AlCu4 (space group I4/m) by r2SCAN -> shear modulus 48 GPa, Young's modulus of elasticity 131 GPa
Al3Ga5GeO14 (space group Cm) by r2SCAN -> shear modulus 93 GPa, Young's modulus of elasticity 239 GPa